Calculated properties

At the DD-r2SCAN level, C on Si's site next to Si on C's site in 4H-SiC (P63mc) (in its lowest form at each charge) (remark: not checked against measurements) shows a relaxation volume ΔV_rel of the +1 charge state, Fermi energy at the valence band edge of 3.8 Å3, an Ω_rel for q = +1 with EF at the conduction-band minimum of 4.2 Å3, a strain derivative of the defect formation energy, dE_f/dε, for biaxial tension in the (001) plane, q = +1, EF at the VBM of -91 meV/%, a minimum ∂E_form/∂ε over orientations, uniaxial tension along [100] with lateral relaxation, charge state +1, Fermi level at Ev of -71 meV/% and a maximum strain derivative of the defect formation energy over orientations, uniaxial tension along [100], charge state +1, Fermi level at the VBM of 32 meV/%.
At the HSE06 level, the O–Mg complex (O_i–Mg_Si) in β-Si3N4 (charge -1, spin 1/2, about Cs symmetry, nucleus: Si with 4 N at 1.71 to 1.79 Å, 2.5 Å from the atom with the most spin, mean of 2 alike) shows a N↑ − N↓ in the atom's Voronoi cell of 0.009 electrons, an integrated p spin density inside the atomic PAW sphere of 0.002 electrons and an atomic d spin population ρd (PAW sphere) of 0.004 electrons.
According to r2SCAN ΔSCF, the Y–Mg complex (Y_Al–Mg_Al) in corundum (Al2O3) (charge -1, atom: O with 2 Al at 1.79 to 1.87 Å, 1 Mg at 1.97 Å and 1 Y at 2.23 Å, 2.0 Å from the defect) (remark: such values missed their lab check) has an O 1s core-level shift (CLS) referenced to the ideal bulk crystal of -1.29 eV, an initial-state O 1s binding-energy shift with respect to the pristine crystal of -1.26 eV and a final-state contribution to the O 1s core-level shift relative to the perfect crystal of -0.03 eV.
According to rev-vdW-DF2, θ-CuAl2(101), Al/Cu-terminated, covered by an atomic F adlayer (slab area 1.41 × 10⁻¹⁴ cm² per cell) (remark: the surface itself rearranges) has an electron work function at a surface coverage of 6.4 nm⁻² of 5.29 eV and an average Bader charge per adsorbate at a coverage of 6.4 nm⁻² of -0.92 e.
According to transition-state theory on rev-vdW-DF2, a single Sb adatom on clean MgO(100) (remark: the same calculation in r2SCAN+rVV10 missed its lab check on barriers; the search for paths was incomplete; a saddle lies slightly off the traced path; assumes that the spin changes freely along the path; the prefactor is assumed, and may be tenfold off) has a jump rate per path along the easiest diffusion direction at 25 °C of 1.5e+06 s⁻¹, a jump rate per path along the easiest diffusion direction at 100 °C of 3.9e+07 s⁻¹, a jump rate per path along the easiest diffusion direction at 250 °C of 1.8e+09 s⁻¹ and a jump rate per path along the easiest diffusion direction at 400 °C of 1.6e+10 s⁻¹.
According to binary-encounter-Bethe (BEB) theory on G0W0 levels//ωB97X-D3(BJ), gaseous GeF3Cl (name: chlorotrifluorogermane) (remark: not checked against measurements) has an electron kinetic energy at the ionisation cross-section peak (E_peak) of 97 eV.
At the PBEsol on HSE06 geometries level, substitutional Ir on the Ti site (Ir_Ti) in rutile TiO2 (P4_2/mnm) (charge +1, spin 1, about D2h symmetry, nucleus: O with 3 Ti at 1.94 to 1.98 Å, 4.57 Å from the atom with the most spin, mean of 8 alike) (remark: the sign means little, as η is near 1) shows an electric quadrupole interaction constant eQV_zz/h of O-17 of 0.86 MHz.
According to ωB97X-D3(BJ), the gas-phase reaction Hf(CH3O)3Cp + SiH(OSiH3)3 → Hf(Si(OSiH3)3)(CH3O)3 + CpH (second reactant: a molecular model of a hydride; surface modeled: silica) has a length of the first reactant's hafnium–carbon bond undergoing reaction of 2.51 angstrom, a Mayer bond order in reactant 1 of the Hf–C bond involved in the reaction of 1.56, a Hirshfeld partial charge on the Hf atom of the first reactant of 0.73 e, a R_H–Si (reacting bond in reactant 2) of 1.47 angstrom and a Mayer bond order of the reacting H-Si bond in the second reactant of 0.97.
According to r2SCAN, an O atom (bonded to 3 In; 2.73 Å from the defect) at two interstitial H from a split H2 (charge 0; as one H on metal and a hydroxyl; the metals nearest to either H are In at 1.8 Å, Zn at 2.3 Å, In at 2.6 Å, In at 2.8 Å and In at 3.2 Å) in non-crystalline In-Zn oxide of metal composition In:Zn = 5:1 (remark: such values missed their lab check; a learned potential made the glass) has a nuclear quadrupole coupling constant C_Q of ¹⁷O of 3.18 MHz and an electric field gradient asymmetry parameter of 0.58.
According to RPBE, diffusion of the pair of substitutional B and a vacancy on Si sites along the coincidence interface of C54 TiSi2(001) with Si-terminated 3C-SiC(111) (3 surface cells matched to 7, twisted by 10.7°, SiC under 1.6% and 1% strain, shortest axis taken as a and longest as c) (remark: the same calculation in r2SCAN missed its lab check; an idealized interface) has an energy of the defect at the boundary minus that of the same defect in bulk TiSi2 of -2.66 eV.
At the optB88-vdW//rev-vdW-DF2 level, the dissociation of adsorbed CH3CH(CH3)OH into CH3C(CH3)OH* and H* on Ru(0001) bearing 1.3 hexafluoroacetylacetonate per nm² (1.59 nm² cell, hfac: hexafluoroacetylacetonate) (remark: the same calculation in rev-vdW-DF2 missed its lab check on clean surfaces' barriers; the clean surface's cell may differ in width) shows a ΔEa,app (covered − clean), with gas-phase reference states of -0.46 eV.
At the PBE0-D3(BJ) on r2SCAN+rVV10 geometries level, the reaction Al-N + H2 → Al-H + H-N of one molecule with one Al-N bond in Al3O3N (amorphous) (averaged over 3 representative bonds) (remark: the same calculation in r2SCAN+rVV10 missed its lab check on reaction energies; a learned potential made the glass; the search is unsure in glasses with a metal; at some sites the attacked bond doesn't fully break) shows a reaction energy relative to the gas-phase molecule and the pristine glass (negative = exothermic) of 1.71 eV.